Q: What does r2SCAN give for LaPt (space group Cmcm)?
A: The mean atomic volume is 25 Å³/atom.

Task: estimate the PBEsol result for HfZr₄Au (space group P4/mmm).
Answer: mean atomic volume 21 Å³/atom

Q: What does PET-OMAD-S (machine-learned potential) give for RbKLiRhH6 (space group P3m1)?
A: The mean atomic volume is 14 Å³/atom.

Q: What does r²SCAN+rVV10 give for YMnF₆ (space group Fm-3m)?
A: The mean atomic volume is 17 Å³/atom.

Q: What does PBEsol+SOC give for CsRbV₂N₄ (space group F-43m)?
A: The mean atomic volume is 18 Å³/atom.

Q: What does PET-OMAD-S (machine-learned potential) give for La₃AlO (space group Pm-3m)?
A: The mean atomic volume is 25 Å³/atom.

Q: What does vdW-DF2 give for Ag₂In₃ (space group P-3m1)?
A: The mean atomic volume is 29 Å³/atom.

Task: estimate the r²SCAN-L result for LiInTe₂ (space group R-3m).
Answer: mean atomic volume 27 Å³/atom

Task: estimate the BEEF-vdW result for YTi5Al4 (space group P4/mmm).
Answer: mean atomic volume 18 Å³/atom

Q: What does r²SCAN+SOC give for ZnHgTe2 (space group P3m1) (-3% biaxial strain in the (11-20) plane)?
A: The mean atomic volume is 31 Å³/atom.

Task: estimate the r2SCAN result for ordered Mg₀.₈Zn₀.₂Se (space group R3m) (under uniaxial strain of +1.5% in the [1-100] direction).
Answer: mean atomic volume 26 Å³/atom

Task: estimate the PBEsol result for SnSi₄C₃Ge₂ (space group Cm).
Answer: mean atomic volume 15 Å³/atom

Q: What does PBEsol give for Ni3InSnSe2 (space group R-3m)?
A: The mean atomic volume is 17 Å³/atom.

Q: What does WC give for ordered SnSe₀.₅Te₀.₅ (space group Pmm2)?
A: The mean atomic volume is 29 Å³/atom.

Task: estimate the PET-OMAD-S (machine-learned potential) result for RbScTe₂ (space group P-3m1).
Answer: mean atomic volume 33 Å³/atom

Q: What does HSE06 give for MgScAuCu (space group F-43m)?
A: The mean atomic volume is 18 Å³/atom.

Task: estimate the OFR2 result for Sc₂Y (space group I4/mmm).
Answer: mean atomic volume 27 Å³/atom

Q: What does PET-OMat-S (machine-learned potential) give for LaYCo (space group Immm) (under uniaxial strain of +1.6% in the [100] direction)?
A: The mean atomic volume is 26 Å³/atom.

Task: estimate the WC result for TaMo₅ (space group P2/m) (under uniaxial strain of -2% in the [100] direction).
Answer: mean atomic volume 16 Å³/atom

Task: estimate the BEEF-vdW result for Ti₂PdNiZn₂In₂ (space group P-4m2).
Answer: mean atomic volume 16 Å³/atom

Task: estimate the PBEsol result for In₂Al₄P₃As₃ (space group P3m1) (-2% biaxial strain parallel to (0001)).
Answer: mean atomic volume 23 Å³/atom

Q: What does r2SCAN give for Li2AgPS4 (space group I-42m)?
A: The mean atomic volume is 20 Å³/atom.

Q: What does rVV10 give for InGa₃Te₂Se₂ (space group R3m) (-0.5% biaxial strain parallel to (0001))?
A: The mean atomic volume is 30 Å³/atom.

Q: What does PBEsol give for Mg₄ZnCdS₆ (space group C2/m) (external pressure of 10 GPa)?
A: The mean atomic volume is 16 Å³/atom.